HSE06 gives CaNi$_{4}$Si$_{6}$ (I$\bar{4}$2m) (remark: doubtful: it includes the strain energy of another functional's geometry) a ΔH$_{f}$ of -0.4 eV atom⁻¹.
LDA gives AlTe$_{2}$Y$_{6}$ (P$\bar{6}$2m) (remark: doubtful: it includes the strain energy of another functional's geometry) a ΔH$_{f}$ of -0.7 eV atom⁻¹.
PBEsol predicts that Cl$_{4}$Cs$_{2}$I$_{2}$Sn (I4/mmm) has a ΔH$_{f}$ of -1.4 eV atom⁻¹.
r2SCAN+rVV10 predicts that Mo$_{2}$STe$_{3}$ (Pm) has a ΔH$_{f}$ of -0.5 eV atom⁻¹.
HSE06 predicts that Si2CSn (Fmm2) (remark: doubtful: it includes the strain energy of another functional's geometry) has a ΔH$_{f}$ of 0.4 eV atom⁻¹.
PET-OMAD-S+D3(BJ) (machine-learned potential) gives Al$_{6}$As$_{5}$P (R3) a ΔH$_{f}$ of -0.4 eV atom⁻¹.
r2SCAN predicts that Co$_{6}$MnPd (P$\bar{6}$m2) has a ΔH$_{f}$ of 0.0 eV atom⁻¹.
MACE-MPA-0 (machine-learned potential) gives Lu$_{5}$S$_{4}$ScSe$_{4}$ (P1) a ΔH$_{f}$ of -1.9 eV atom⁻¹.
LDA predicts that AlAs$_{2}$Ga$_{3}$In$_{2}$P$_{4}$ (C2) (remark: doubtful: it includes the strain energy of another functional's geometry) has a ΔH$_{f}$ of -0.3 eV atom⁻¹.
MACE-MPA-0 (machine-learned potential) predicts that GeSbTe$_{3}$ (P2$_{1}$/m) (remark: doubtful: it includes the strain energy of another functional's geometry) has a ΔH$_{f}$ of -0.1 eV atom⁻¹.
r2SCAN gives BiInSn (F$\bar{4}$3m) a ΔH$_{f}$ of 0.1 eV atom⁻¹.
PET-OMat-S (machine-learned potential) predicts that AlInSr$_{6}$ (I4/mmm) has a ΔH$_{f}$ of -0.1 eV atom⁻¹.